Computed values

At the HISS + transition-state theory with r²SCAN prefactors level, H_i defect in amorphous In-Ga oxide, cation ratio In:Ga = 1:1 (realization no. 5 of the 180-atom cell) (remark: a learned potential made the glass; the activation energy is too high, to judge by measurements) shows a log10 of the diffusion pre-exponential factor D0 in cm²/s, charge state +1, 100 to 400 °C of -0.6.
At the HISS + transition-state theory with r²SCAN prefactors level, an O vacancy in amorphous In-Ga-Zn oxide (In:Ga:Zn = 1:3:2) (168-atom sample no. 5) (remark: a learned potential made the glass; not checked against measurements) shows a log10 of the diffusion pre-exponential factor D0 in cm²/s, charge state +2, 100 to 400 °C of -0.9.
At the HISS + transition-state theory with r²SCAN prefactors level, H at an interstitial site in amorphous InGaZnO4 formed by cooling at 270 K/ps (realization no. 1 of the 168-atom cell) (remark: a learned potential made the glass; the activation energy is too high, to judge by measurements) shows a log10 of the diffusion pre-exponential factor D0 in cm²/s, charge state +1, 100 to 400 °C of -0.8.
At the HSE06 (relaxed in HSE06) + transition-state theory with r²SCAN prefactors level, interstitial H in amorphous In-Ga-Zn oxide (In:Ga:Zn = 1:3:6) (154-atom sample no. 3) (remark: a learned potential made the glass; the activation energy is too high, to judge by measurements) shows a log10 of the diffusion pre-exponential factor D0 in cm²/s, charge state +1, 100 to 400 °C of -1.8.